InAl$_2$As$_3$ (Cc), Ti$_{Al}$ center (site 1 of 2), 1-in-12 replacement by DFT-r2SCAN -> total spin magnetic moment of the cell 1 μ_B, maximum local spin moment 0.851 μ_B
copper(I) tetracyanoborate (P-43m), Br$_{B}$ center, 1-in-4 replacement by DFT-PBEsol -> total spin magnetic moment of the cell 2 μ_B, maximum local spin moment 0.765 μ_B
Zn4P6N12O (I-43m), In substituting for Zn, 1 in 8 by DFT-r2SCAN -> total spin magnetic moment of the cell 1 μ_B, maximum local spin moment 0.193 μ_B
InGaAlN$_3$ (Cc), Si$_{N}$ center (next to 1 Al, 2 Ga and 1 In), 16.7% Si substitution by mBJ -> total spin magnetic moment of the cell 1 μ_B, maximum local spin moment 0.226 μ_B